Calculated properties

formula; case; functional; remark; result
GaN(0001):F (3 F per 4 top Ga); ligand transfer F* + AlCl(CH3)2 → CH3* + AlFCl(CH3), which hands CH3 to a top Ga atom (originally bonded to 3 N and 3 F), 1.40 nm² surface cell; ωB97M-V//r2SCAN+rVV10; "r2SCAN+rVV10 missed its lab check on barriers; a barrierless path may exist; a bond has opened before the start, over an unknown barrier; the polar slab has an unscreened field"; "transition-state energy relative to the separated reactants -2.94 eV; ETS − E_products(ads) 1.50 eV"
α-cristobalite SiO₂(101) surface with 4.9 NH₂ groups per nm²; "etch step (*O)SiF3 + HCl(g) → *OH + SiClF3(g) (HCl breaking the last Si-O back bond; once the site has reacted with 2 HF), 1.63 nm² surface cell"; HSE06-D3(BJ)//r2SCAN+rVV10; "r2SCAN+rVV10 missed its lab check on barriers; a higher saddle may lie on the way; the surface is metastable, as it has a lower form"; "transition-state energy relative to the separated reactants 0.96 eV; transition-state energy relative to the adsorbed products 0.69 eV"